Computed values

With binary-encounter-Bethe (BEB) theory on G0W0 levels//ωB97X-D3(BJ), we obtain for gaseous SiH3Et (name: ethylsilane) (remark: not checked against measurements) a total electron-impact ionization cross section Q_ion(100 eV) of 10.0 Å², a total electron-impact ionization cross section Q_ion(200 eV) of 7.67 Å², a total electron-impact ionization cross section Q_ion(500 eV) of 4.36 Å² and a total electron-impact ionization cross section Q_ion(1000 eV) of 2.61 Å².
With B3LYP-D4/C-PCM with no outer waters, we obtain for TaO(C₂H₃O₂)₂(OH)₂(H₂O)⁻ (aq) (distorted octahedral, singlet, ligand bound by 2 carboxyl O; ligand, in any protonation state: acetate) a smallest bond length r(Ta–O) to a ligand carboxyl group of 2.109 Å, a largest distance from Ta to a coordinated carboxyl O atom of 2.262 Å, a tantalum–oxo bond distance of 1.774 Å, a shortest Ta–OH bond length of 1.959 Å, a greatest tantalum–oxygen distance to coordinated OH⁻ of 1.965 Å and a Ta–O(H2O) bond length of 2.205 Å.
With r2SCAN+rVV10//rev-vdW-DF2, we obtain for the reaction Al(N(CH3)3)* → Al* + N(CH3)3* on Al/Cu-terminated η2-CuAl(001) (axes b < c < a) (remark: the same calculation in rev-vdW-DF2 missed its lab check) a forward barrier E_a,fwd, referenced to the adsorbed reactant of 0.88 eV.
Calculations on the reaction AlHMe2 → AlMe2* + H* (dissociative adsorption) on clean (0001) surface of Ru (1.01 nm² supercell) with r2SCAN+rVV10 (remark: other bonds change too) yield a change in zero-point energy from the separated reactants to the product of -0.02 eV.
With transition-state theory on r2SCAN+rVV10, we obtain for the reaction O-WCl5* + H2O → O-WCl4(OH)* + HCl (co-reactant's ligand exchange; following O-H* + WCl6 → O-WCl5* + HCl; the grafted W is bonded to one O of the surface) on α-cristobalite SiO₂(101) surface with 4.9 single silanol groups/nm² (cell area 1.63 nm²) (remark: this method missed its lab check on barriers) a log10 of the first-order rate constant in s⁻¹ for barrier crossing from the adsorbed state at 300 °C of 1.7 and a log10 of the first-order rate constant in s⁻¹ for barrier crossing from the adsorbed state at 400 °C of 3.2.
Calculations on a complex of Y incorporated on the Zr sublattice and Ta incorporated on the Zr sublattice in m-O₂Zr (charge -1, spin 1/2, about C1 symmetry, nucleus: O with 1 Ta at 2.03 Å and 2 Zr at 2.09 to 2.15 Å, 2.03 Å from the atom with the most spin) with r2SCAN on HSE06 geometries (remark: in a test radical the isotropic part was over 25% off the all-electron value) yield a ¹⁷O Fermi contact term of 0.68 MHz and a uniaxial hyperfine constant b of the oxygen-17 nucleus (A∥ = a + 2b) of -2.27 MHz.
With LAK on r2SCAN geometries, we obtain for an O atom (bonded to 1 In and 3 Zn; 3.65 Å from the defect) at an O vacancy (charge +2; the missing O was bonded to 1 In and 3 Zn; nearest metals Zn at 2.1 Å, Zn at 2.1 Å, In at 2.5 Å, Zn at 2.8 Å and In at 3.3 Å) in amorphous indium zinc oxide with an atomic In:Zn ratio of 1:3 (remark: such values missed their lab check; a learned potential made the glass) a ¹⁷O quadrupolar coupling constant C_Q of -2.41 MHz.
With hybrid DFT (HSE06), we obtain for a complex of a N interstitial and Ta incorporated on the Hf sublattice in monoclinic HfO₂ (charge +1, spin 1/2, about C1 symmetry, nucleus: O with 1 N at 1.34 Å, 1 Ta at 2.03 Å and 2 Hf at 2.53 to 2.73 Å, part of the defect, 1.34 Å from the atom with the most spin) (remark: this charge is never the stable one) a p-orbital spin population in the atom's PAW sphere of 0.294 electrons.
Calculations on the reaction Mo((CH3)3CN)2(N(CH3)2)2* → Mo((CH3)3CN)2(N(CH3)2)* + N(CH3)2* on Si-terminated tetragonal MoSi2(112) precovered with 3.6 I per nm² (supercell area of 1.65 nm²) with harmonic transition-state theory on r2SCAN+rVV10//rev-vdW-DF2 (remark: the same calculation in rev-vdW-DF2 missed its lab check on clean surfaces' barriers; no saddle was found on the path; may be too fast, as any rise to the separated fragments isn't counted) yield a log₁₀ of the forward rate constant k_f (s⁻¹) at 200 °C of 3.1, a log₁₀ of the forward rate constant k_f (s⁻¹) at 300 °C of 5.0 and a log₁₀ of the forward rate constant k_f (s⁻¹) at 400 °C of 6.4.
Calculations on the reaction Zr* + 4 F* + CH3SH(g) → Zr vacancy + ZrF3(SCH3)(g) + HF(g) at a top Zr atom (originally bonded to 6 F; already out on the surface, 6.4 Å from its lattice site) on fluorinated monoclinic ZrO₂(-111) surface at a F coverage of 18.0 nm⁻² (reconstructed surface, 1.33 nm² cell) with HSE06-D3(BJ)//r2SCAN+rVV10 (remark: r2SCAN+rVV10 missed its lab check on which materials etch; the surface has many rebuilt forms, and lower ones may exist; the surface is metastable, as it has a lower form) yield an overall energy of reaction per atom etched of 3.34 eV.
Calculations on an Ag interstitial in N₂OSi₂ [Cmc2₁] (at the energy minimum of the migration path) with DFT (r2SCAN) (remark: the supercell may bias an open shell's anisotropy; not checked against measurements) yield a lowest eigenvalue of the elastic dipole tensor in charge state 0 (positive for lattice expansion) of 8.4 eV, a P_2 (q = 0), elastic dipole tensor eigenvalue with P_1 ≤ P_2 ≤ P_3 (positive for expansion) of 9.5 eV and a P_1 in the 0 charge state (elastic dipole principal values ordered P_1 ≥ P_2 ≥ P_3, positive for dilatation of the crystal) of 9.7 eV.
With hybrid DFT (HSE06), we obtain for a complex of Ti incorporated on the Si sublattice and F incorporated on the C sublattice in 4H-CSi (4H polytype, charge 0, spin 1/2, on the hexagonal site of Si and the quasi-cubic site of C, about Cs symmetry, nucleus: Ti with 3 C at 1.99 to 2.08 Å and 1 F at 2.02 Å, part of the defect and with the most spin) (remark: transition-metal guests' couplings missed their lab check; much of the isotropic part may be the PAW potential's error; the orbital term is left out, and may be large) a ⁴⁷Ti isotropic hyperfine coupling constant of 13.1 MHz.
Calculations on a complex of B on a lattice site and B on a lattice site in C [Fd-3m] (charge -1, spin 1/2, about D3d symmetry, nucleus: C with 4 C at 1.53 to 1.55 Å, 2.54 Å from the atom with the most spin, mean of 12 alike) with r2SCAN on HSE06 geometries (remark: in a test radical the isotropic part was over 25% off the all-electron value) yield an isotropic ¹³C hyperfine coupling constant of 0.04 MHz and a dipolar part of the ¹³C hyperfine interaction, (A∥ − A_iso)/2 of 0.58 MHz.
With HSE06+D3(BJ)//r2SCAN+rVV10, we obtain for a lone Cr ad-atom directly on InP(110), with no layer in between (remark: the same calculation in r2SCAN+rVV10 missed its lab check on metal adatoms; the adatom is metastable, as it's lower once it enters or rearranges the surface; it lies within the top layers, so is no ordinary adatom) an E_ad, free-atom reference (negative for exothermic adsorption) of -2.127 eV.
With RPBE//rev-vdW-DF2, we obtain for H scission step AlH₂(N(CH₃)₃)* → AlH(N(CH₃)₃)* + H* on the Al/Ru termination of RuAl(110) (remark: this method puts whole depositions too far uphill) a ΔE of reaction with adsorbates at infinite separation of -0.08 eV.
Calculations on Ga interstitial at the interstitial-type Frank partial dislocation in Si [Fd-3m] (Burgers vector 1/3⟨111⟩, line along ⟨110⟩, fault plane (111), core structure: 5/7 ring, with every atom fourfold, one defect per 15.4 Å of line) with DFT (r2SCAN) (remark: not checked against measurements) yield a (+1/0) transition level above the bulk valence band maximum for the defect at the dislocation core of 0.36 eV and a (0/-1) transition level above the bulk valence band maximum for the defect at the dislocation core of 0.37 eV.
With RPBE on rescaled r2SCAN geometries, we obtain for C trapped at a vacancy of N in NbN [P-6m2] (remark: not checked against measurements) a log10 of the vacancy concentration per host atom required to trap 50% of the C at 100 °C of -100.2, a log10 of the vacancy concentration per host atom required to trap 50% of the C at 400 °C of -55.4 and a log10 of the vacancy concentration per host atom required to trap 50% of the C at 800 °C of -34.6.
With r2SCAN+rVV10, we obtain for a shorted BaTiO₃-based FeCAP (P4mm phase, (001) orientation) with Al(001) electrodes (17 cation planes thick, ending in BaO, fcc Al strained to fit the film, started as one domain, polarity named as it started, planes counted from the interface that the polarization points away from) (remark: not checked against measurements; the film split into two opposed domains, so its polarization and field are only means; an electrode reconstructed) an out-of-plane polar off-centering of cations relative to anions in cation plane 7 of 0.09 Å, an out-of-plane polar off-centering of cations relative to anions in cation plane 8 of 0.08 Å, an out-of-plane polar off-centering of cations relative to anions in cation plane 9 of 0.04 Å, an out-of-plane polar off-centering of cations relative to anions in cation plane 10 of 0.01 Å, an out-of-plane polar off-centering of cations relative to anions in cation plane 11 of -0.03 Å and an out-of-plane polar off-centering of cations relative to anions in cation plane 12 of -0.08 Å.
With r2SCAN + transition-state theory with a kT/h prefactor, we obtain for an O vacancy near the interface of SiO₂ on the polar faces of GaN (1.8 Å into the amorphous SiO2 from interface 2, the N face, (000-1), of GaN against SiO2, total charge +1, reaction: H in the O vacancy → the vacancy + H on a nearby anion) (remark: one path at one site in one model; not checked against measurements) an order of magnitude, log10(k/s⁻¹), of the forward rate with zero-point vibrational energy correction at 125 °C of -3.7, an order of magnitude, log10(k/s⁻¹), of the forward rate with zero-point vibrational energy correction at 400 °C of 3.3, a log10(k_rev/s⁻¹) with zero-point energy correction at 125 °C of 4.2 and a log10(k_rev/s⁻¹) with zero-point energy correction at 400 °C of 8.0.
Calculations on substitutional F on the O site in amorphous In-Ga-O (In:Ga = 1:1) (site: O, original bonds: O–Ga 1.84 Å, O–Ga 1.86 Å, O–In 2.08 Å) with DFT (r2SCAN) (remark: a learned potential made the glass; not checked against measurements; one site in one model) yield a Fermi level, counted upwards from the conduction band minimum, at which the ion takes two electrons and parts into a neutral O vacancy and a distant ion (charge +1) of 0.86 eV.
Calculations on Ga migration by the interstitial mechanism in RuSi [Pm-3m] with RPBE on r2SCAN geometries (remark: not checked against measurements; sensitive to the numerical settings) yield a barrier to long-range 3D migration of 1.27 eV, a formation energy of the highest transition state for Ga migration, referenced to bulk Ga of 7.43 eV and an E_m for the direct interstitial mechanism, solute never residing on a host site of 1.12 eV.
Calculations on an O atom (bonded to 3 In and 1 Ga; 3.13 Å from the defect) at interstitial H (charge -1; as H on metal; nearest metals In at 1.9 Å, In at 2.2 Å, Ga at 2.9 Å, Zn at 2.9 Å and In at 3.1 Å) in a-InGaZnO (In:Ga:Zn = 10:1:1) with LAK on r2SCAN geometries (remark: such values missed their lab check; a learned potential made the glass; usually not the lowest form at this charge) yield a ¹⁷O quadrupolar coupling constant C_Q of -3.54 MHz.
Calculations on a complex of Zn incorporated on the Ga sublattice and Be incorporated on the Ga sublattice in hexagonal GaN (total magnetic moment 1 μB for q = -1 and 0 μB for q = -2) with DFT (r2SCAN) (remark: the pair isn't bound at some charges) yield a ΔQ (-1/-2) of 0.94 amu^½ Å and a max. atomic displacement, -1/-2 of 0.07 Å.
Calculations on the reaction MoH2Cp2* → MoH2(Cp)* + (Cp)* on Mo(110) precovered with 6.8 O per nm² (1.75 nm² cell) with harmonic transition-state theory on optB88-vdW//rev-vdW-DF2 (remark: the same calculation in rev-vdW-DF2 missed its lab check on clean surfaces' barriers; an adsorbate's ring lies on the surface, and has nearly left its metal; may be too fast, as any rise to the separated fragments isn't counted) yield a log₁₀ of the forward rate constant k_f (s⁻¹) at 200 °C of 10.3, a log₁₀ of the forward rate constant k_f (s⁻¹) at 300 °C of 10.9 and a log₁₀ of the forward rate constant k_f (s⁻¹) at 400 °C of 11.2.
Calculations on antipolar orthorhombic (Pbca) ZrO2 with Ga on 6.25% of the cation sites and compensating vacancies on 1.56% of the O sites (clamped to the polar phase's (111) plane at -1% biaxial strain, in its own lowest orientation, one quasi-random Zr30Ga2O63 cell) with DFT (r2SCAN) (remark: not checked against measurements) yield a smallest pseudocubic lattice constant of 5.019 Å, a middle pseudocubic lattice parameter of 5.077 Å and a longest pseudocubic lattice parameter of 5.236 Å.
With harmonic transition-state theory on rev-vdW-DF2, we obtain for the decomposition of adsorbed Ir(Me-amd)(CO)₂ into Ir(CH₃NC(CH₃)NCH₂)(CO)₂* plus H* on iridium ((111) facet) preloaded with 15.5 Zn per square nanometre (1.61 nm² cell, Me-amd: N,N'-dimethylacetamidinate) (remark: this method missed its lab check on clean surfaces' barriers; may be too fast, as any rise to the separated fragments isn't counted) a log₁₀ of the forward rate constant k_f (s⁻¹) at 200 °C of -3.2, a log₁₀ of the forward rate constant k_f (s⁻¹) at 300 °C of -0.5, a log₁₀ of the forward rate constant k_f (s⁻¹) at 400 °C of 1.4 and a log10 of the reactive uptake coefficient per gas-surface collision at T = 300 °C of -9.1.
With hybrid DFT (HSE06), we obtain for interstitial F in amorphous HfO₂ and amorphous SiO₂ layers between TiN(001) electrodes, with O in excess by 1.7 per nm² (2.6 Å inside the electrode from interface 1 (with the amorphous HfO2), 8.6×10¹³ per cm²) (remark: one site in one model; another form of the defect shifts it differently; only its sign was checked against measurements) a ΔΦ_e, positive for increasing effective work function of 0.00 eV.
With RPBE at r2SCAN's lattice, we obtain for a complex of Li incorporated on the Zn sublattice and Al incorporated on the Zn sublattice in wurtzite OZn [P6₃mc] (charge 0, Cs symmetry, local vibrational mode: the highest of 10, mainly a stretch of O-Al) (remark: its lab check passed, but had no case like this) a harmonic frequency ω of 735 cm⁻¹.
With r2SCAN ΔSCF on r2SCAN+rVV10 geometries, we obtain for a surface Pt atom (bonded to 9 Pt, and to N of the adsorbate; 0.2 Å above the adsorbate-free surface's top heavy atom; one of 2 alike) beside intact adsorbed SiMe2(NMe2)2 on bare Pt(111) slab (adsorbed at an areal density of 0.94/nm²) (remark: its lab check passed, but had no case like this) a Pt 4f7/2 core-level binding energy relative to E_F (calibrated against one experimental peak) of 71.12 eV, a Pt 4f7/2 BE shift from the substrate signal of 0.06 eV, an initial-state term of ΔE_B(Pt 4f7/2) relative to the substrate line of 0.05 eV and a final-state term of ΔE_B(Pt 4f7/2) relative to the substrate peak of 0.01 eV.
Calculations on S diffusion along the coincidence interface of Cu(111) with Ta-terminated WC-type TaN(0001) (matched at 4:3 surface cells, rotated by 30°, TaN strained by -0.6% and -0.6%) with RPBE (remark: the same calculation in r2SCAN missed its lab check; an idealized interface; may depend on the cell's width) yield a total activation energy for diffusion along [-101] of 0.66 eV, a total activation energy for diffusion along [1-21] of 0.66 eV, a minimum activation energy over directions, referenced to bulk diffusion of -0.62 eV and an effective boundary activation energy with segregation, Q_gb + E_seg, minus the bulk activation energy (lowest-Q direction) of -1.71 eV.
With LC-ωPBE-D3(BJ)/SMD//B3LYP-D4, we obtain for the aqueous cleavage of the Si-O bond of Si(CH3)2(OH)-OSi(OH)3 (a cluster model of a low-k organosilicate) by HF with H3O⁺ (3 further explicit waters, etchant at 1 mol/L, its parts already together, direct path with no adduct) (remark: this method missed its lab check) a log10 of the reaction rate per bond in 1/s from the Eyring equation at 25 °C with the preassociated etchant complex at 1 M of -0.5.
With RPBE//r2SCAN+rVV10, we obtain for the reaction O-SiMe2(NMe2)* + H2O → O-SiMe2(OH)* + HNMe2 (co-reactant's ligand exchange; following O-H* + SiMe2(NMe2)2 → O-SiMe2(NMe2)* + HNMe2; the grafted Si is bonded to one O of the surface) on amorphous InGaZnO₄ surface with 6.9 OH groups per square nanometer (cell area 1.16 nm²) (remark: not checked against measurements; one patch of a glass that a learned potential made; the by-product is still bonded) a reaction energy from isolated reactants to adsorbed products (before desorption) of 0.82 eV.